DFT results

Ag5AuGe2 (space group Amm2) by DFT (PBEsol) => electronic density of states near the Fermi level (within about 0.4 eV) 0.301 states/eV per atom, formation energy referenced to the P63/mmc phases of Ag3Ge and Au3Ge -11.96 meV per atom